DFT results

At the derived from AMSET without the carriers' screening of phonons (r²SCAN's bands fitted to HSE06's, with spin-orbit coupling), and from the phonons' Boltzmann equation (r²SCAN+rVV10) level, CuTaS3 (space group Pnma) shows a peak figure of merit with holes at 900 K for the lattice scaled from 300 K of 0.475.
According to derived from AMSET without the carriers' screening of phonons (r²SCAN's bands fitted to HSE06's, with spin-orbit coupling), and from the phonons' Boltzmann equation (r²SCAN+rVV10), BaSnS3 (space group Pnma) has a peak figure of merit with holes at 900 K for the lattice scaled from 300 K of 0.393.